Crystal & Symmetry & Theory & Result & observed \\
\hline
monoclinic Hg₇Br₄ & #12 & r2SCAN+D4 & holes' least distance to the next band, among the states near their edge 0.78 eV; hole mass in the lightest direction 0.16 mₑ; hole mass in the heaviest direction 2.18 mₑ; holes' distance to the next band at their edge 1.25 eV & - \\
rhombohedral CuI & #166 & r2SCAN+D4 & holes' least distance to the next band, among the states near their edge 0.00 eV; hole mass in the lightest direction 1.14 mₑ; hole mass in the heaviest direction 2.95 mₑ; holes' distance to the next band at their edge 0.00 eV; mean electron mass within the layers 0.30 mₑ & CuI (F-43m): hole mass 1.4 m_e (from emission band temperature shift, exciton-electron collision emission) \\
HgCdO2 & C2/m & r2SCAN+D4 & holes' least distance to the next band, among the states near their edge 0.25 eV; hole mass in the lightest direction 0.79 mₑ; hole mass in the heaviest direction 10.17 mₑ; holes' distance to the next band at their edge 1.78 eV & - \\
tetragonal ZnCN₂ & #122 & r2SCAN+D4 & holes' least distance to the next band, among the states near their edge 0.05 eV; hole mass in the lightest direction 1.04 mₑ; hole mass in the heaviest direction 4.77 mₑ; holes' distance to the next band at their edge 0.09 eV & - \\
HfTiSe2S4 & Pm & r2SCAN+D4 & holes' least distance to the next band, among the states near their edge 0.43 eV; hole mass in the lightest direction 0.48 mₑ; holes' distance to the next band at their edge 0.43 eV; mean electron mass within the layers 0.18 mₑ & - \\
monoclinic LiSi₂As₃ & #9 & r2SCAN+D4 & holes' least distance to the next band, among the states near their edge 0.20 eV; hole mass in the lightest direction 0.16 mₑ; hole mass in the heaviest direction 2.44 mₑ; holes' distance to the next band at their edge 0.29 eV; mean mass of the heavier carrier 0.40 mₑ; contrast between the electrons' and the holes' directions 24.7 & - \\
trigonal Cd₂SeCl₂ & #164 & r2SCAN+D4 & holes' least distance to the next band, among the states near their edge 0.00 eV; hole mass in the lightest direction 0.88 mₑ; holes' distance to the next band at their edge 0.00 eV; mean electron mass within the layers 0.27 mₑ & - \\
tetragonal BiSI & #123 & r2SCAN+D4 & holes' least distance to the next band, among the states near their edge 0.08 eV; hole mass in the lightest direction 0.66 mₑ; hole mass in the heaviest direction 0.95 mₑ; holes' distance to the next band at their edge 0.08 eV; greatest mass of either carrier in any direction 0.95 mₑ & - \\